Computed values

Within harmonic transition-state theory on RPBE//rev-vdW-DF2, the reaction Mo(CH3NCH2)(N(CH3)2)* → Mo(N(CH3)2)* + CH3NCH2* on Mo(321) is found to have a base-10 logarithm of the forward reaction rate constant in s⁻¹ at 200 °C of 6.6, a base-10 logarithm of the forward reaction rate constant in s⁻¹ at 300 °C of 7.8, a base-10 logarithm of the forward reaction rate constant in s⁻¹ at 400 °C of 8.6 and a log10 of the reverse rate constant in s⁻¹ at 300 °C, per site at unit coverages of 6.6.